- baddeleyite (ZrO2), Zr-site Pt (Pt_Zr), charge +1, spin 1/2, about C1 symmetry, nucleus: Zr with 7 O at 2.04 to 2.34 Å, 2.34 Å from the atom with the most spin: DD-PBE0 on HSE06 geometries (remark: hardly checked against measurements for such a metal; the isotropic part lacks core polarization) axial ⁹¹Zr hyperfine coupling b (A∥ = a + 2b) 0.28 MHz
- ZrSiO4 (I41/amd), F on O's site next to a vacancy of O, charge -2, spin 1/2, about Cs symmetry, nucleus: Zr with 7 O at 2.23 to 2.79 Å and 1 Si at 2.52 Å, with the most spin: HSE06 (remark: hardly checked against measurements for such a metal; the orbital term is left out, and may be large; the isotropic part lacks core polarization) axial ⁹¹Zr hyperfine coupling b (A∥ = a + 2b) 16.8 MHz
- cubic Y2O3 (Ia-3, no. 206), Ge–Zr defect pair (Ge_Y–Zr_Y), charge +1, spin 1/2, on the Y site with 6 O at a mean 2.28 Å and the Y site with 6 O at a mean 2.28 Å, about C1 symmetry, nucleus: Zr with 6 O at 2.00 to 2.21 Å, part of the defect, 3.87 Å from the atom with the most spin: HSE06 (remark: this charge is never the stable one; the isotropic part lacks core polarization) axial ⁹¹Zr hyperfine coupling b (A∥ = a + 2b) 0.22 MHz
- HfZrO4 (Pc), C on O's site next to F on O's site, polar orthorhombic phase, Hf and Zr in alternate (001) planes, charge 0, spin 1/2, on the O site with 1 Hf and 2 Zr at a mean 2.11 Å and the O site with 2 Hf and 2 Zr at a mean 2.19 Å, about C1 symmetry, nucleus: Zr with 6 O at 2.04 to 2.32 Å and 1 C at 2.22 Å, 2.22 Å from the atom with the most spin: PBEsol on HSE06 geometries (remark: this charge is never the stable one; the isotropic part lacks core polarization) axial ⁹¹Zr hyperfine coupling b (A∥ = a + 2b) -7.37 MHz
- m-HfO2, In–Zr defect pair (In_Hf–Zr_Hf), charge +1, spin 1, about C1 symmetry, nucleus: Zr with 7 O at 2.04 to 2.22 Å, part of the defect, 2.15 Å from the atom with the most spin: r²SCAN on HSE06 geometries (remark: the isotropic part lacks core polarization; in a test radical the isotropic part was over 25% off the all-electron value) axial ⁹¹Zr hyperfine coupling b (A∥ = a + 2b) -0.27 MHz
- sapphire (Al2O3), La–Zr defect pair (La_Al–Zr_Al), charge -1, spin 1, about C1 symmetry, nucleus: Zr with 6 O at 2.08 to 2.24 Å, part of the defect and with the most spin: PBEsol on HSE06 geometries (remark: hardly checked against measurements for such a metal; the orbital term is left out, and may be large; the isotropic part lacks core polarization) axial ⁹¹Zr hyperfine coupling b (A∥ = a + 2b) -13.0 MHz
- wurtzite AlN (P63mc), Zr on Al's site next to Zr on Al's site, charge -1, spin 1/2, about Cs symmetry, nucleus: Zr with 5 N at 2.10 to 2.79 Å, part of the defect, 2.79 Å from the atom with the most spin: PBEsol on HSE06 geometries (remark: hardly checked against measurements for such a metal; the orbital term is left out, and may be large; the isotropic part lacks core polarization) axial ⁹¹Zr hyperfine coupling b (A∥ = a + 2b) -14.0 MHz